Calculated properties

Ba2Rh2Sn (space group Immm)
functional: r²SCAN
mass per unit volume: 7.38 g cm⁻³
energy relative to competing phases: 52 meV atom⁻¹
energy of cohesion: 4.09 eV per atom
D(EF): 0.88 per eV per atom

chromium gallium carbide MAX phase (space group No. 194)
functional: GGA-PBEsol
mass per unit volume: 7.17 g cm⁻³
energy relative to competing phases: -17 meV atom⁻¹
D(EF): 0.74 per eV per atom
experiment: density = 6.81 g/cm³ (theoretical density from lattice parameters)

Ir7Ni (space group No. 225)
functional: r²SCAN
mass per unit volume: 20.95 g cm⁻³
energy relative to competing phases: 19 meV atom⁻¹
energy of cohesion: 6.80 eV per atom
D(EF): 0.74 per eV per atom

Al32F (space group No. 215), NSP calculation
functional: r²SCAN
mass per unit volume: 2.80 g cm⁻³
energy of cohesion: 3.58 eV per atom
D(EF): 0.395 per eV per atom